DFT results

When hexagonal Sc$_3$IrZn$_3$Ge$_2$ (space group P$\bar{6}$2m) is calculated with DFT-r2SCAN, the average Bader volume of Sc is 11.5 Å^3, the average Bader volume of Ir is 25.1 Å^3, the average Bader volume of Zn is 14.8 Å^3 and the average Bader volume of Ge is 25.4 Å^3.

When tetragonal Sc$_3$TiCu$_2$ (space group P4mm) is calculated with DFT-r2SCAN, the average Bader volume of Sc is 15.7 Å^3, the average Bader volume of Ti is 17.6 Å^3 and the average Bader volume of Cu is 23.7 Å^3.